1. BeLiP (space group P4/nmm), -0.75% uniaxial strain parallel to [001]: mBJ hole eff. mass (directional harmonic avg.) 0.407 m₀
2. rock-salt SrO (space group Fm-3m), at 16 GPa: r2SCAN (remark: doubtful) hole eff. mass (directional harmonic avg.) 0.962 m₀
3. BaKSb (space group F-43m): PBEsol (remark: doubtful) hole eff. mass (directional harmonic avg.) 1.048 m₀
4. Hg2MgS3 (space group Imm2): PBEsol hole eff. mass (directional harmonic avg.) 0.215 m₀, Hill-averaged shear modulus GH 16.30 GPa, Young's modulus E in the Hill approximation 44.77 GPa, ν (Hill average) 0.373, longitudinal wave velocity of the polycrystalline aggregate 3.688 km/s
5. In3TlBr4 (space group Cmmm): rev-vdW-DF2 (remark: doubtful) hole eff. mass (directional harmonic avg.) 0.289 m₀
6. CdCa2O3 (space group Immm): mBJ (remark: doubtful) hole eff. mass (directional harmonic avg.) 1.401 m₀
7. CuLaBaSe3 (space group Cmcm): r2SCAN hole eff. mass (directional harmonic avg.) 0.647 m₀
8. Li4SO3H4 (space group Pm): PBEsol hole eff. mass (directional harmonic avg.) 1.136 m₀, maximum zone-centre phonon frequency ω_max of the modelled cell 3589 cm-1
9. ordered PbS0.25Se0.5Te0.25 (space group Pmm2): TASK hole eff. mass (directional harmonic avg.) 0.195 m₀
10. Y2H2ClI3 (space group P3m1): rVV10 hole eff. mass (directional harmonic avg.) 1.228 m₀, Hill-averaged shear modulus GH 16.88 GPa, Young's modulus E in the Hill approximation 42.64 GPa, elastic stiffness constant C11 88.23 GPa, elastic stiffness constant C12 24.23 GPa
11. GaInZnTe4 (space group I-4): PBEsol hole eff. mass (directional harmonic avg.) 0.179 m₀, Hill-averaged shear modulus GH 18.67 GPa, Young's modulus E in the Hill approximation 47.05 GPa, elastic stiffness constant C11 50.69 GPa, elastic stiffness constant C12 29.44 GPa, elastic stiffness constant C13 22.33 GPa
12. potassium azide (space group R-3m): PBEsol hole eff. mass (directional harmonic avg.) 2.176 m₀, Hill-averaged shear modulus GH 4.39 GPa, Young's modulus E in the Hill approximation 12.21 GPa, elastic stiffness constant C11 22.29 GPa, elastic stiffness constant C12 10.65 GPa
13. ordered Sn1.5GeSi0.5N4 (space group R3m): r2SCAN hole eff. mass (directional harmonic avg.) 0.659 m₀
14. AlLuIn2S6 (space group R3): r2SCAN+SOC hole eff. mass (directional harmonic avg.) 0.974 m₀
15. BeMgCd2S2Se2 (space group Pm): optB88-vdW hole eff. mass (directional harmonic avg.) 0.446 m₀
16. ordered Cd0.25Hg0.25Zn0.5S (space group R3m): r2SCAN+D3(BJ)-ATM hole eff. mass (directional harmonic avg.) 0.417 m₀